DFT results

At the r2SCAN level, Cu2 O7 Ti3 (P2$_1$/c) shows a volume of 12.6 Å³/atom.

According to RPBE, Er2 Ga3 Pt9(110) (Cmcm) has an adsorption energy of O by RPBE of 0.43 eV, an adsorption energy of CO by RPBE of -1.27 eV and an adsorption energy of O less that of CO by RPBE of 1.70 eV.

According to r²SCAN+rVV10, Na4Pt5H2 (P4/mnc) has a net moment of 0.00 μB/atom.

According to r2SCAN, Al3 Co1 O6 (Cm) has a density of 4.20 g/cm³, an energy above competing phases of 56 meV/atom and a cohesive energy of 6.01 eV/atom.

According to HSE06, Na3ScGe2Se6 (C2) has a calculated band gap of 2.78 eV.

According to r2SCAN, Ca1 O3 Ti1 (R3c) has an energy of formation of -3.44 eV/atom. Experimentally, Ca1 O3 Ti1 (Pnma) has a formation enthalpy of -1660.6 kJ/mol (298 K).

According to r2SCAN, C15 LaNi$_2$ (Fd$\bar{3}$m) has a shear modulus of 30 GPa and a Young's modulus of 83 GPa.

According to r2SCAN, P2 S1 Se1 Si2 Ti1 (Pnma) has a calculated band gap of 0.00 eV.

According to evGW0, Be2GaPN4 (Pmn21) has a calculated band gap of 7.04 eV.

According to HSEsol, Au1 La2 Na1 O6 (P2$_1$/c) has a calculated least direct gap of 3.72 eV, a calculated band gap with spin-orbit coupling of 3.68 eV, a density of 7.49 g/cm³ and an energy above competing phases of 52 meV/atom.

According to r²SCAN+rVV10, Na2 O7 Sn3 (P$\bar{1}$) has a density of 5.13 g/cm³, an energy above competing phases of 76 meV/atom and a cohesive energy of 4.61 eV/atom.

At the r2SCAN level, Ca3 Ge1 O1(10$\bar{1}$1) (R$\bar{3}$m) shows a surface energy of 1.03 J/m2.

At the r2SCAN level, As1 In1 O6 Si1 (C2) shows a density of 4.42 g/cm³, an energy above competing phases of 57 meV/atom and a cohesive energy of 5.01 eV/atom.

At the r2SCAN level, Cs1 Nb3 O6(0001) (R$\bar{3}$) shows an ionization energy of 2.02 eV.

According to r2SCAN, Al2 Mg1 P4 Si1(102) (I$\bar{4}$2m) has a surface energy of 0.97 J/m2.

According to r2SCAN, As2 Cs3 Sc1(110) (Ibam) has a surface energy of 0.21 J/m2.